Computed values

- KSbTe2 in R3m: HSE06 calculated smallest direct gap 1.722 eV, hole mass (harmonic mean over directions) 0.764 m_e
- InCd2PN4 in Pmn2_1: DD-RSH-CAM calculated smallest direct gap 1.751 eV
- GaRbAsH in P3m1: r²SCAN calculated smallest direct gap 1.335 eV
- AlGaIn2Se4 in C2, (001) biaxial strain, ε = +1.5%: HSE06 calculated smallest direct gap 2.306 eV
- ThCaRb2Se4 in P2/m: DD-PBE0 calculated smallest direct gap 3.333 eV
- rubidium hydrosulfide in P2_1/m, at the lattice parameters of KHS: DD-RSH-CAM calculated smallest direct gap 6.094 eV
- AlGa3As2Sb2 in Cmm2: WC (remark: doubtful: the gap is so narrow that the bands may be crossed or inverted) calculated smallest direct gap 0.125 eV
- MgCd2ZnSe4 in P-42m: HSE06 calculated smallest direct gap 2.105 eV, hole mass (harmonic mean over directions) 0.350 m_e
- SnSr2S3Se in Ama2: evGW0@r2SCAN calculated smallest direct gap 4.111 eV
- HfZnCu2Se4 in I-4: HSE06 calculated smallest direct gap 2.482 eV, hole mass (harmonic mean over directions) 0.717 m_e
- Sr4BaO5 in C2/m: HSE06 calculated smallest direct gap 4.446 eV
- Sn2BaO3 in Imma: LAK calculated smallest direct gap 1.216 eV
- Ge4SF6 in R3, 6 GPa: N12-SX calculated smallest direct gap 3.807 eV
- AlInCu2TeSe3 in P1: HSE12s calculated smallest direct gap 1.565 eV
- BeCaSbH in P3m1: HSE06 calculated smallest direct gap 2.507 eV
- RbCl2 in I4/mmm: PBEsol calculated smallest direct gap 2.595 eV